Simulation summary

B20 ruthenium monosilicide, Ni interstitial (Ni_i) by HSE => closest nickel–silicon distance, charge state 0 2.02 Å, closest nickel–silicon distance, charge state -1 2.03 Å, closest nickel–silicon distance, charge state -2 2.03 Å
4H-carborundum, Ni dopant on a C site (Ni_C), on the 2a site with 4 Si neighbours at a mean 1.89 Å by HSE => closest nickel–silicon distance, charge state -1 2.05 Å, distance of the Ni atom from the lattice site, charge -1 0.28 Å, closest nickel–silicon distance, charge state -2 2.02 Å, distance of the Ni atom from the lattice site, charge -2 0.32 Å